formula, space group, functional, result
Al3Zr5, I4/mcm, DFT-r2SCAN, width of the hyperbolic range of photon energy 0.00 eV; chroma C* 2; lightness L* 79; redness a* 1; yellowness b* 2; least plasma energy over polarisations 1.75 eV
Zn2Sr3As4, C2/m, DFT-r2SCAN, width of the hyperbolic range of photon energy 0.07 eV; chroma C* 5; lightness L* 66.3; redness a* -1; yellowness b* -5; share of sunlight that a flat surface absorbs 68 %
Sc4SbTe3, P63/mmc, r2SCAN+D4, width of the hyperbolic range of photon energy 0.00 eV; chroma C* 11; lightness L* 59; redness a* 10; yellowness b* -4; least plasma energy over polarisations 1.92 eV
ScYSe2, R3m, DFT-r2SCAN, width of the hyperbolic range of photon energy 0.00 eV; chroma C* 35; lightness L* 66; redness a* 11; yellowness b* 34; least plasma energy over polarisations 1.49 eV
La6FeSn2, Fm-3m, DFT-r2SCAN, width of the hyperbolic range of photon energy 0.00 eV; chroma C* 4; lightness L* 76; redness a* -3; yellowness b* -3; least plasma energy over polarisations 2.95 eV
Bi4AuRh, P2_1/c, r2SCAN+rVV10, width of the hyperbolic range of photon energy 0.00 eV; chroma C* 2; lightness L* 85; redness a* 0.00; yellowness b* 2; least plasma energy over polarisations 2.98 eV
Pd6Mg2P, Immm, DFT-r2SCAN, width of the hyperbolic range of photon energy 0.00 eV; chroma C* 6; lightness L* 76; redness a* 5; yellowness b* 3; least plasma energy over polarisations 3.54 eV
Ga2MnCr3, P4mm, DFT-r2SCAN, width of the hyperbolic range of photon energy 0.00 eV; chroma C* 5; lightness L* 77; redness a* -3; yellowness b* 4; least plasma energy over polarisations 1.69 eV